First-principles data

We ran r2SCAN meta-GGA on Ag1 Au4 Sc1 (space group C2/m, No. 12) and found that its unscreened Drude ħω_p is 5.24 eV, its smallest principal value of unscreened ħω_p is 4.76 eV, its −ε′/ε″ (633 nm) is 0.27, its solar absorptance at zero transmittance is 40 %, its T_lum (film thickness 10 nm) is 37 % and its energy width ΔE of the hyperbolic window is 0.00 eV.
When C2 Hf4 In1 Si1 (space group P-6m2, No. 187) is calculated with r2SCAN meta-GGA, the unscreened Drude ħω_p is 3.97 eV, the smallest principal value of unscreened ħω_p is 3.02 eV, the energy of the lowest plasmon mode is 17.37 eV, the −ε′/ε″ (633 nm) is 0.10, the solar absorptance at zero transmittance is 46 % and the T_lum (film thickness 10 nm) is 29 %.
We ran r2SCAN meta-GGA on As4 Ca2 Cu1 Pd3 (space group P-4m2, No. 115) and found that its unscreened Drude ħω_p is 4.09 eV, its smallest principal value of unscreened ħω_p is 3.24 eV, its energy of the lowest plasmon mode is 15.02 eV, its −ε′/ε″ (633 nm) is 0.89, its solar absorptance at zero transmittance is 40 % and its T_lum (film thickness 10 nm) is 56 %.
We ran r2SCAN meta-GGA on La2Pt6P (space group C2/m) and found that its unscreened Drude ħω_p is 3.36 eV, its smallest principal value of unscreened ħω_p is 2.94 eV, its energy of the lowest plasmon mode is 12.51 eV, its −ε′/ε″ (633 nm) is 0.06, its solar absorptance at zero transmittance is 44 % and its T_lum (film thickness 10 nm) is 25 %.
When Ba6 In5 Zn1 (space group Cmmm, No. 65) is calculated with r2SCAN meta-GGA, the unscreened Drude ħω_p is 3.50 eV, the smallest principal value of unscreened ħω_p is 3.35 eV, the energy of the lowest plasmon mode is 9.43 eV, the −ε′/ε″ (633 nm) is 0.59, the solar absorptance at zero transmittance is 37 % and the T_lum (film thickness 10 nm) is 34 %.
When Ca1 Ge2 Zn2 (space group I4/mmm, No. 139) is calculated with r2SCAN meta-GGA, the unscreened Drude ħω_p is 4.04 eV, the smallest principal value of unscreened ħω_p is 3.54 eV, the energy of the lowest plasmon mode is 14.25 eV, the solar absorptance at zero transmittance is 48 %, the T_lum (film thickness 10 nm) is 17 % and the energy width ΔE of the hyperbolic window is 0.00 eV.
When Pd2 Sc7 Se1 Te1 (space group Imm2, No. 44) is calculated with r2SCAN meta-GGA, the unscreened Drude ħω_p is 2.05 eV, the smallest principal value of unscreened ħω_p is 0.84 eV, the energy of the lowest plasmon mode is 14.49 eV, the −ε′/ε″ (633 nm) is 0.10, the solar absorptance at zero transmittance is 50 % and the T_lum (film thickness 10 nm) is 42 %.
We ran r2SCAN meta-GGA on HfRh7As2 (space group I4/mmm) and found that its unscreened Drude ħω_p is 3.98 eV, its smallest principal value of unscreened ħω_p is 2.81 eV, its energy of the lowest plasmon mode is 19.07 eV, its solar absorptance at zero transmittance is 40 %, its T_lum (film thickness 10 nm) is 19 % and its energy width ΔE of the hyperbolic window is 0.00 eV.